Within PBEsol, tetragonal PdF4 (palladium tetrafluoride) (I41md) is found to have a heat of formation of -1.19 eV atom⁻¹.